- ordered MnS0.5Se0.5 (C222, orthorhombic): TPSS (remark: doubtful: it includes the strain energy of another functional's geometry) ΔE_f -0.56 eV/atom
- AgAuF4 (I4/mcm), +2% biaxial strain in the (001) plane, other dimensions held: PBEsol+D3(BJ) theoretical smallest valence-to-conduction band gap at the same k-point 1.067 eV
- ordered Zr0.5Ti0.5Si (Pmn21, orthorhombic), -0.5% biaxial strain in the (001) plane: rev-vdW-DF2 density of states within about 0.2 eV of the Fermi energy 0.292 states/eV per atom
- Cs3BrI2 (P4/mmm, tetragonal): HSE06 theoretical smallest valence-to-conduction band gap at the same k-point 5.072 eV
- ZrSn2S5Se, sheet, on the lattice of Sn2GeS5Se: PBE (remark: doubtful) CBM effective mass 0.37 m0
- AlPO4 (P63mc), -2.4% biaxial strain in the (0001) plane: PBE CBM effective mass 0.61 m0
- MgZn5O6 (R3, rhombohedral), -1% biaxial strain in the (0001) plane: rigid-ion Morse (force field) strain-induced change in total energy 1.350 meV atom⁻¹, mean in-plane stress (negative in compression) -1.881 GPa
- KMgSb (P4/nmm, tetragonal): r2SCAN polycrystalline shear modulus in the Voigt-Reuss-Hill approximation 16.10 GPa, Young's modulus E in the Hill approximation 39.85 GPa, second-order elastic constant C11 59.58 GPa, second-order elastic constant C12 7.33 GPa, second-order elastic constant C13 14.47 GPa